DFT results

## BNS2Ti4 (P-3m1), neutral vacant Ti site (6-fold site), 32-atom cell, chemical potentials of the pure elements
WC results
remark: doubtful: it includes the strain energy of another functional's geometry
E$_{form}$: 5.58 eV

## ordered Si$_{0.5}$Ge$_{0.25}$Sn$_{0.25}$ (P$\bar{4}$m2), neutral Ge-on-Sn antisite, relative to the pure elements, supercell of 32 atoms
PBE results
E$_{form}$: -0.26 eV

## NiPtTi$_{2}$Si$_{2}$ (Pmn2$_{1}$), neutral missing Si atom (next to 3 Ni, 1 Pt and 5 Ti), relative to the pure elements, supercell of 24 atoms
r2SCAN results
E$_{form}$: 3.80 eV

## ordered Ge$_{0.25}$Si$_{0.75}$ (R3), neutral missing Ge atom (site 2 of 3), in the silicon-rich limit, using a cell of 24 atoms
PBE results
E$_{form}$: 3.38 eV